{"formula": "tetragonal Y2Au2Bi", "sg": "#127", "xc": "r2SCAN+rVV10", "K_0 [GPa]": 89}